Simulation summary

- C (space group Fd-3m), Mg on C's site next to Sn on C's site, charge +1, spin 1/2, about Cs symmetry, nucleus: C with 3 C at 1.49 to 1.61 Å, 1 Mg at 1.85 Å and 1 Sn at 2.31 Å, 3.09 Å from the atom with the most spin: r²SCAN on HSE06 geometries net spin on the atom (in its Voronoi cell) -0.011 electrons
- a shorted capacitor of wurtzite Zn0.67Mg0.33O (0001) between Zr-ended ZrN(111) electrodes, 8 cation planes thick, ordered alloy with zigzag chains of the rarer cation, rock-salt ZrN strained to fit the film, single domain: r²SCAN+rVV10 (remark: not checked against measurements; an interface reacted; carriers spilled into the film in r2SCAN+rVV10, so barriers and fields reflect a pinned band edge, not the interface) out-of-plane polarization in the film's middle as a share of the bulk's 96 %